Computed values

DFT (PBEsol) predicts that the band of the O-H stretch of hydrogen-bonded OH bonded to Si (the higher in wavenumber of 2 such; one mode per cell) at the reacting site after the step O-HfCl3* + HCOOH → O-HfCl2(O2CH)* + HCl (earlier: HfCl4 binds at O-H and loses Cl as HCl) on hydroxylated (101) face of α-cristobalite SiO2 with 4.9 OH nm⁻² present as single silanols (lateral cell size 1.6 nm²) (remark: another conformer than in r2SCAN+rVV10; the product may have lower forms) has a mean length of the stretching bonds of 0.984 Å.
rev-vdW-DF2 gives the band of the antisymmetric Hf-O stretch of O bonded to three Hf (mixed with the skeletal bend at Hf bonded to seven O; one mode per cell) at the reacting site before the step HfCl3* → HfCl2* + Cl* (earlier: HfCl4 dissociates at its bond to Cl) on clean (-111) facet of m-HfO2 (lateral cell size 1.3 nm²) a mean length of the stretching bonds of 1.961 Å.